When Sr2TiSnO6 [I4/m, tetragonal] is calculated with PBEsol+U+D3(BJ)-ATM, the static dielectric constant is 26.5. We ran r²SCAN on InS (indium(II) sulfide) [Pnnm, orthorhombic] (-1% biaxial strain parallel to (100)) and found that its static dielectric constant is 13.1. Experiment gives TlBr (BCC, Pm-3m) a static permittivity of 29.8 (300 K). We ran PBEsol on NaCl-type thallium monobromide and found that its static dielectric constant is 18.2. When Rb2Li2Cd2SeS3 [C2] is calculated with PBEsol, the static dielectric constant is 11.3. We ran r²SCAN on Na3LiSr2O4 [Cm] (-2% biaxial strain in the (100) plane) and found that its static dielectric constant is 10.5. We ran PBEsol on Li3TaSe2Te2 [Cmm2, orthorhombic] (-0.75% [010] uniaxial strain) and found that its static dielectric constant is 4.8. When TiSi3C4 [P3m1, trigonal] is calculated with PBEsol, the static dielectric constant is 15.2. When K2CaIBr3 [Cm, monoclinic] is calculated with PBEsol, the static dielectric constant is 7.7.